Simulation summary

Task: estimate the DFT (PBEsol) result for a SrTiO3/CaHfO3 superlattice (perovskite structure, (111) orientation) (2:2 cation layers per repeat, no external stress) (remark: not checked against measurements).
Answer: relative energy ΔE referenced to 0.5 perovskite SrTiO3 and 0.5 perovskite CaHfO3 108.0 meV per formula unit